TiSi2 (Strukturbericht C54), (011) twin boundary, C on Si site, A = 1.13 nm² per solute, unit cell set with c > b > a / GGA-PBEsol (remark: not checked against measurements) / segregation energy from its most stable form, off the lattice sites beside an empty Si site, in bulk TiSi2 (negative if bound) (most stable site): -0.78 eV